According to LAK on r2SCAN geometries, an In atom (bonded to 6 O; to 5 O without the defect; 2.45 Å from the defect) at interstitial H (charge -1; as a hydroxyl; nearest metals Zn at 2.3 Å, In at 2.4 Å, In at 2.5 Å, In at 3.0 Å and In at 3.2 Å) in amorphous In-Ga-Zn-O (In:Ga:Zn = 3:1:1) (remark: such values missed their lab check, which had only other elements; a learned potential made the glass; it may ionize in a larger cell; metals trap two of the electrons, and in HSE06 such forms are almost never as stable as charge +1) has a quadrupole coupling C_Q of ¹¹⁵In of -234 MHz. At the HSE06 on r2SCAN geometries level, an In atom (bonded to 6 O; 2.18 Å from the defect) at an O vacancy holding one H (charge +1; as H on metal; the missing O was bonded to 2 In and 2 Zn; nearest metals Zn at 1.9 Å, In at 2.1 Å, In at 2.2 Å, Zn at 2.7 Å and Zn at 3.4 Å) in amorphous indium-zinc oxide (1:2 In:Zn) (remark: such values missed their lab check, which had only other elements; a learned potential made the glass; includes a lasting rearrangement of the glass) shows a quadrupole coupling C_Q of ¹¹⁵In of 177 MHz. According to r2SCAN with semicore states, an In atom (bonded to 6 O at 2.16 to 2.28 Å) in amorphous In-Ga oxide (In:Ga = 3:1) (defect-free, quenched sample 5) (remark: such values missed their lab check, which had only other elements; a learned potential made the glass) has a quadrupole coupling C_Q of ¹¹⁵In of 104 MHz. According to LAK on r2SCAN geometries, an In atom (bonded to 5 O at 2.04 to 2.54 Å) in amorphous In-Ga-Zn-O (In:Ga:Zn = 4:1:1) (sample 7, generated by quenching, no defect introduced) (remark: such values missed their lab check, which had only other elements; a learned potential made the glass) has a quadrupole coupling C_Q of ¹¹⁵In of 171 MHz. According to r2SCAN with semicore states, an In atom (bonded to 6 O at 2.11 to 2.32 Å) in amorphous indium-zinc oxide (2:1 In:Zn) (sample 4, generated by quenching, no defect introduced) (remark: such values missed their lab check, which had only other elements; a learned potential made the glass) has a quadrupole coupling C_Q of ¹¹⁵In of -203 MHz. According to HSE06 on r2SCAN geometries, an In atom (bonded to 5 O and 1 H; to 5 O without the defect; 2.19 Å from the defect) at an O vacancy holding one H (charge -1; as H on metal; the missing O was bonded to 3 In and 1 Ga; nearest metals In at 2.2 Å, In at 2.6 Å, Ga at 2.7 Å, In at 2.8 Å and In at 3.3 Å) in amorphous In-Ga-Zn-O (In:Ga:Zn = 5:1:6) (remark: such values missed their lab check, which had only other elements; a learned potential made the glass; it may ionize in a larger cell; metals trap two of the electrons, and in HSE06 such forms are almost never as stable as charge +1) has a quadrupole coupling C_Q of ¹¹⁵In of 224 MHz. According to LAK on r2SCAN geometries, an In atom (bonded to 6 O; 3.26 Å from the defect) at an O vacancy with two H 2.1 and 4.1 Å away (charge +2; as one H on metal and a hydroxyl; the missing O was bonded to 1 In and 2 Ga; the metals nearest to the vacant site are Ga at 2.4 Å, In at 2.5 Å, Ga at 2.6 Å, In at 3.2 Å and In at 3.3 Å) in amorphous In-Ga-Zn oxide (In:Ga:Zn = 3:2:1) (remark: such values missed their lab check, which had only other elements; a learned potential made the glass) has a quadrupole coupling C_Q of ¹¹⁵In of 150 MHz. At the LAK on r2SCAN geometries level, an In atom (bonded to 6 O; 3.99 Å from the defect) at interstitial H (charge -1; as H on metal; nearest metals In at 1.9 Å, In at 2.2 Å, Ga at 2.9 Å, Zn at 2.9 Å and In at 3.1 Å) in amorphous In-Ga-Zn-O (In:Ga:Zn = 10:1:1) (remark: such values missed their lab check, which had only other elements; a learned potential made the glass; usually not the lowest form at this charge) shows a quadrupole coupling C_Q of ¹¹⁵In of -153 MHz. According to HSE06 on r2SCAN geometries, an In atom (bonded to 5 O; 2.76 Å from the defect) at interstitial H (charge -1; as a hydroxyl; nearest metals In at 2.8 Å, In at 2.8 Å, In at 3.0 Å, In at 3.0 Å and In at 3.2 Å) in amorphous In-Ga oxide (In:Ga = 2:1) (remark: such values missed their lab check, which had only other elements; a learned potential made the glass; metals trap two of the electrons, and in HSE06 such forms are almost never as stable as charge +1; includes a lasting rearrangement of the glass) has a quadrupole coupling C_Q of ¹¹⁵In of -229 MHz. At the HSE06 on r2SCAN geometries level, an In atom (bonded to 6 O; 3.78 Å from the defect) at an O vacancy (charge 0; the missing O was bonded to 2 In and 2 Ga; nearest metals In at 1.8 Å, Ga at 2.1 Å, Ga at 2.1 Å, In at 2.6 Å and Ga at 3.3 Å) in amorphous In-Ga oxide (In:Ga = 1:2) (remark: such values missed their lab check, which had only other elements; a learned potential made the glass) shows a quadrupole coupling C_Q of ¹¹⁵In of -272 MHz. According to HSE06 on r2SCAN geometries, an In atom (with a share of the trapped electrons; neighbours O at 2.08, 2.17 and 2.26 Å; nearest metal Ga at 2.64 Å; 1.57 Å from the defect) at an O vacancy with one H 2.2 Å away (charge -1; as H on metal; the missing O was bonded to 1 In, 1 Ga and 1 Zn; the metals nearest to the vacant site are In at 1.6 Å, Ga at 1.7 Å, Zn at 2.5 Å, Zn at 2.7 Å and Ga at 3.7 Å) in amorphous InGaZnO4 (remark: such values missed their lab check, which had only other elements; a learned potential made the glass; metals trap two of the electrons, and in HSE06 such forms are almost never as stable as charge +1) has a quadrupole coupling C_Q of ¹¹⁵In of 383 MHz and a field-gradient asymmetry η of 0.78. According to HSE06 on r2SCAN geometries, an In atom (bonded to 5 O; to 6 O without the defect; 3.04 Å from the defect) at interstitial H (charge +1; as a hydroxyl; nearest metals Zn at 2.4 Å, In at 2.6 Å, In at 2.7 Å, In at 2.8 Å and Zn at 2.8 Å) in amorphous indium-zinc oxide (5:1 In:Zn) (remark: such values missed their lab check, which had only other elements; a learned potential made the glass) has a quadrupole coupling C_Q of ¹¹⁵In of 259 MHz. At the LAK on r2SCAN geometries level, an In atom (bonded to 4 O and 1 H; to 5 O without the defect; 2.34 Å from the defect) at an O vacancy holding two H (charge +2; as one H on metal and a hydroxyl; the missing O was bonded to 2 In and 2 Zn; nearest metals Zn at 1.8 Å, In at 2.4 Å, In at 2.4 Å, Zn at 2.8 Å and Zn at 3.6 Å) in amorphous indium-zinc oxide (1:5 In:Zn) (remark: such values missed their lab check, which had only other elements; a learned potential made the glass) shows a quadrupole coupling C_Q of ¹¹⁵In of -236 MHz. At the HSE06 on r2SCAN geometries level, an In atom (bonded to 6 O; 2.73 Å from the defect) at an O vacancy holding two H (charge +2; as one H on metal and a hydroxyl; the missing O was bonded to 1 In and 3 Zn; nearest metals In at 1.9 Å, Zn at 2.2 Å, Zn at 2.2 Å, Zn at 2.3 Å and In at 3.3 Å) in amorphous In-Zn oxide (In:Zn = 1:3) (remark: such values missed their lab check, which had only other elements; a learned potential made the glass) shows a quadrupole coupling C_Q of ¹¹⁵In of -193 MHz. According to LAK on r2SCAN geometries, an In atom (neighbours O at 2.09, 2.13, 2.15, 2.28, 2.31 and 2.35 Å; nearest metal In at 3.16 Å; 2.55 Å from the defect) at interstitial H (charge +1; as a hydroxyl; nearest metals In at 2.6 Å, In at 2.6 Å, In at 2.6 Å, In at 2.7 Å and In at 2.8 Å) in In2O3 (amorphous) (remark: such values missed their lab check, which had only other elements; a learned potential made the glass) has a quadrupole coupling C_Q of ¹¹⁵In of -183 MHz and a field-gradient asymmetry η of 0.80. At the r2SCAN level, an In atom (bonded to 5 O; 3.38 Å from the defect) at an O vacancy (charge +2; the missing O was bonded to 3 In; nearest metals In at 2.3 Å, In at 2.4 Å, In at 2.5 Å, Zn at 3.2 Å and In at 3.4 Å) in amorphous In-Ga-Zn-O (In:Ga:Zn = 2:1:2) (remark: such values missed their lab check, which had only other elements; a learned potential made the glass; includes a lasting rearrangement of the glass) shows a quadrupole coupling C_Q of ¹¹⁵In of -289 MHz and a field-gradient asymmetry η of 0.43. At the LAK on r2SCAN geometries level, an In atom (bonded to 5 O; 2.14 Å from the defect) at an O vacancy (charge +2; the missing O was bonded to 2 In, 1 Ga and 1 Zn; nearest metals In at 2.1 Å, Ga at 2.4 Å, In at 2.7 Å, Zn at 2.7 Å and In at 3.5 Å) in amorphous In-Ga-Zn-O (In:Ga:Zn = 2:1:1) (remark: such values missed their lab check, which had only other elements; a learned potential made the glass) shows a quadrupole coupling C_Q of ¹¹⁵In of 139 MHz. According to LAK on r2SCAN geometries, an In atom (bonded to 6 O; 3.75 Å from the defect) at interstitial H (charge -1; as H on metal; nearest metals Ga at 1.7 Å, In at 1.8 Å, Ga at 2.7 Å, In at 3.1 Å and Ga at 3.3 Å) in amorphous indium-gallium oxide (1:1 In:Ga) (remark: such values missed their lab check, which had only other elements; a learned potential made the glass; usually not the lowest form at this charge; includes a lasting rearrangement of the glass) has a quadrupole coupling C_Q of ¹¹⁵In of -142 MHz. At the r2SCAN with semicore states level, an In atom (bonded to 6 O at 2.09 to 2.35 Å) in amorphous In-Ga-Zn-O (In:Ga:Zn = 2:1:3) (sample 7, generated by quenching, no defect introduced) (remark: such values missed their lab check, which had only other elements; a learned potential made the glass) shows a quadrupole coupling C_Q of ¹¹⁵In of 174 MHz. According to r2SCAN, an In atom (bonded to 6 O; 2.67 Å from the defect) at an O vacancy holding two H (charge +2; as one H on metal and a hydroxyl; the missing O was bonded to 1 In, 2 Ga and 1 Zn; nearest metals Ga at 1.8 Å, Ga at 2.3 Å, In at 2.4 Å, Zn at 2.8 Å and Ga at 3.4 Å) in amorphous In-Ga-Zn-O (In:Ga:Zn = 2:3:1) (remark: such values missed their lab check, which had only other elements; a learned potential made the glass) has a quadrupole coupling C_Q of ¹¹⁵In of 243 MHz and a field-gradient asymmetry η of 0.18. At the HSE06 on r2SCAN geometries level, an In atom (bonded to 6 O; to 7 O without the defect; 2.34 Å from the defect) at an O vacancy holding one H (charge +1; as H on metal; the missing O was bonded to 1 In and 2 Ga; nearest metals Ga at 1.8 Å, In at 2.3 Å, Zn at 2.8 Å, Zn at 2.8 Å and Zn at 3.1 Å) in amorphous In-Ga-Zn oxide (In:Ga:Zn = 1:2:1) (remark: such values missed their lab check, which had only other elements; a learned potential made the glass; the sign means little, as η is near 1) shows a quadrupole coupling C_Q of ¹¹⁵In of -130 MHz. According to r2SCAN, an In atom (bonded to 5 O; to 6 O without the defect; 3.15 Å from the defect) at interstitial H (charge +1; as a hydroxyl; nearest metals In at 2.5 Å, In at 2.6 Å, Zn at 2.6 Å, In at 2.7 Å and Zn at 2.7 Å) in amorphous In-Ga-Zn-O (In:Ga:Zn = 5:1:3) (remark: such values missed their lab check, which had only other elements; a learned potential made the glass) has a quadrupole coupling C_Q of ¹¹⁵In of -98 MHz and a field-gradient asymmetry η of 0.51. According to r2SCAN, an In atom (with a share of the trapped electrons; neighbours O at 2.11, 2.22, 2.27 and 2.34 Å; nearest metal Zn at 2.57 Å; 1.97 Å from the defect) at an O vacancy with one H 2.0 Å away (charge -1; as H on metal; the missing O was bonded to 3 In and 1 Zn; the metals nearest to the vacant site are Zn at 1.5 Å, In at 2.0 Å, In at 2.3 Å, In at 2.8 Å and In at 3.0 Å) in amorphous indium-zinc oxide (1:1 In:Zn) (remark: such values missed their lab check, which had only other elements; a learned potential made the glass; it may ionize in a larger cell; metals trap two of the electrons, and in HSE06 such forms are almost never as stable as charge +1) has a quadrupole coupling C_Q of ¹¹⁵In of -403 MHz and a field-gradient asymmetry η of 0.63.